Crystal	Symmetry	Case	Theory	Remark	Result
beta-brass (CuZn)	Pm-3m	-	PBE	without LO-TO splitting	maximum zone-center phonon frequency (no LO-TO splitting) 195 1/cm
tetragonal PbGeTi2O6	I4mm	-	PBE	-	hole eff. mass (directional harmonic avg.) 0.871 m_e
ZrSSe	-	atomically thin sheet	PBEsol	without LO-TO splitting	maximum zone-center phonon frequency (no LO-TO splitting) 320 1/cm
LaRu3Si2	P6/mmm	started as P6/mmm	PBEsol	-	formation enthalpy -0.6 eV/atom
wurtzite SiGe	P63mc	-	revPBE	doubtful: it includes the strain energy of another functional's geometry	formation enthalpy 0.1 eV/atom
cuprite Cu2O	-	shear strain of +4.5% between the [001] and [110] directions	PBE	-	mean distance to the closest neighbouring atom 1.865 Å; shortest center-to-vertex distance in the Cu coordination polyhedron 1.863 Å; d_max from Cu to its first coordination shell 1.870 Å
monoclinic W2Mo2SeS7	Cm	under biaxial strain of +2% in the (100) plane	PBE+D3(BJ)	-	d_max from W to its first coordination shell 2.541 Å; (100) out-of-plane strain -0.669 %
tetragonal Mg2PdZn	P4/mmm	-3% strain along the [110] axis, no transverse cell relaxation	LDA	-	density of electronic states g(E) within roughly 0.2 eV on either side of the Fermi level 0.292 states/eV per atom; uniaxial stress (+ tensile, − compressive) -5.524 GPa
orthorhombic K2GeAs2	Ibam	-	GLLB-SC	-	electron effective mass m* 1.49 m_e
trigonal CuBiO2	P3m1	-	PBE	without LO-TO splitting	maximum zone-center phonon frequency (no LO-TO splitting) 395 1/cm
Sc5InN6	Cmmm	-	mBJ	-	calculated lowest direct band-gap energy E_dir 1.514 eV
trigonal CuBiNF	P3m1	-	MS2	-	calculated lowest direct band-gap energy E_dir 0.777 eV